α-cristobalite SiO$_{2}$(101) slab bearing 4.9 single silanols (≡Si-OH) per square nanometer of surface, band of the bend of OH bonded to Hf (the higher in wavenumber of 2 such; one mode per cell) at the reacting site after the step Hf-O-H* + SiMe3(NMe2) → Hf-O-SiMe3* + HNMe2 (earlier: HfCl4 binds at O-H and loses Cl as HCl, then H2O replaces the grafted group's Cl with OH, releasing HCl (three times)), cell area 1.6 nm² / PBEsol (remark: not checked against measurements; another conformer than in r2SCAN+rVV10; a dipole slope is far from the other methods'; the product may have lower forms; less sure, as it couples to atoms that were held) / infrared intensity (per cell, field normal to the surface): 3.1 km/mol